DFT (r2SCAN) run on TiVB₃(010) slab (space group Cmcm) finished: E_vac − EF = 3.84 eV
DFT (r2SCAN) run on Pd₂ZnAl(111) slab (space group Fm3̄m) finished: E_vac − EF = 4.36 eV
DFT (r2SCAN) run on Zr₈O₃N₂(221̄) slab (space group C2/m) finished: E_vac − EF = 3.47 eV
DFT (r2SCAN) run on VNiPt₂(121) slab (space group Pmmn), no spin finished: E_vac − EF = 5.11 eV
DFT (r2SCAN) run on Ti₉Mo₆N₁₄(0001) slab (space group P6₃/mcm) finished: E_vac − EF = 5.03 eV
DFT (r2SCAN) run on ScNiB₂(150) slab (space group Cmcm), no spin finished: E_vac − EF = 3.85 eV
DFT (r2SCAN) run on CoNi₇Si₈(11̄1) slab (space group P1̄), no spin finished: E_vac − EF = 4.74 eV
DFT (r2SCAN) run on LaIr₂Si₂(103) slab (space group I4/mmm) finished: E_vac − EF = 3.82 eV
DFT (r2SCAN) run on Mn₅Ge₃(101̄2) slab (space group P6₃/mcm) finished: E_vac − EF = 4.33 eV
DFT (r2SCAN) run on CaNiAs₂(111) slab (space group Cmcm), no spin finished: E_vac − EF = 4.23 eV
r²SCAN+rVV10 run on Cs₂C₁₄Te₃(001) slab (space group P1̄) finished: E_vac − EF = 3.74 eV
DFT (r2SCAN) run on Sr₃Ca₂Pb₃(0001) slab (space group P6₃/mcm) finished: E_vac − EF = 2.80 eV
DFT (r2SCAN) run on NaBaPd(210) slab (space group Pnma) finished: E_vac − EF = 2.59 eV
DFT (r2SCAN) run on Co2Pd (space group I4/mmm), (102) surface finished: E_vac − EF = 4.67 eV
DFT (r2SCAN) run on CsLuAu₂Sb₂(0001) slab (space group P6₃/mmc) finished: E_vac − EF = 1.00 eV
r²SCAN+rVV10 run on In4PbBi3 (space group I4/mcm), (103) surface finished: E_vac − EF = 4.15 eV
DFT (r2SCAN) run on Tc₂NiRu(010) slab (space group Cmcm), no spin finished: E_vac − EF = 4.90 eV
DFT (r2SCAN) run on WCo₂Be(211) slab (space group Fm3̄m) finished: E_vac − EF = 4.37 eV
r²SCAN+rVV10 run on Ti₄Nb₂S₉(0001) slab (space group P3̄m1) finished: E_vac − EF = 6.09 eV
r²SCAN+D4 run on Ra₂P(0001) slab (space group R3̄m) finished: E_vac − EF = 2.72 eV
DFT (r2SCAN) run on ReCoB(210) slab (space group Pnma), no spin finished: E_vac − EF = 5.23 eV
DFT (r2SCAN) run on Ta₂FeOsAl₂(021) slab (space group P2₁/m) finished: E_vac − EF = 4.40 eV
DFT (r2SCAN) run on Ta₃CuC₂S₂(0001) slab (space group R3̄m) finished: E_vac − EF = 3.49 eV
DFT (r2SCAN) run on W₄B₃(201̄) slab (space group C2/m) finished: E_vac − EF = 4.65 eV
DFT (r2SCAN) run on Pt₂CuB(101̄1) slab (space group P6₃/mmc) finished: E_vac − EF = 5.21 eV
DFT (r2SCAN) run on MoReSi4 (space group P4/mmm), (110) surface finished: E_vac − EF = 4.53 eV
DFT (r2SCAN) run on Sc₂Re₃Si(0001) slab (space group P6₃/mmc) finished: E_vac − EF = 3.42 eV
DFT (r2SCAN) run on CoNiBe₂(331) slab (space group Fm3̄m), no spin finished: E_vac − EF = 4.85 eV
DFT-PBEsol run on Hf2Zr2N5H (space group C2), (10-1) surface finished: E_vac − EF = 2.59 eV
DFT (r2SCAN) run on Co₂Rh(112̄) slab (space group C2/m) finished: E_vac − EF = 4.89 eV
DFT (r2SCAN) run on Hf₂Sn(010) slab (space group C2/m) finished: E_vac − EF = 4.44 eV
DFT (r2SCAN) run on MnFe₂Si₃(131) slab (space group Cmmm) finished: E_vac − EF = 4.66 eV